We ran r²SCAN on HSE06 geometries on a substitutional Zn atom in C (carbon) [No. 227] (charge -1, spin 1/2, about C3v symmetry, nucleus: C with 3 C at 1.49 to 1.51 Å and 1 Zn at 1.78 Å, 2.93 Å from the atom with the most spin, mean of 3 alike) and found that its ∫(ρ↑ − ρ↓) dV over the atom's Voronoi cell is 0.047 electrons.
We ran r²SCAN + harmonic transition-state theory on near-interface trivalent germanium (two Ge back bonds, one O back bond), GeO2 on Ge(001) (0.9 Å into the Ge from interface 1, total charge 0, reaction: Ge-H + NH3 → Ge-NH2 + H2) (remark: one path at one site in one model; the bonds that change differ from those named; an end point may not be fully relaxed; may include a change elsewhere in the stack; more than one step, with one saddle converged; only H's modes are counted; no tunnelling; not checked against measurements) and found that its KIE (kH/kD) of the reverse reaction at 125 °C is 2.7 and its KIE (kH/kD) of the reverse reaction at 400 °C is 2.3.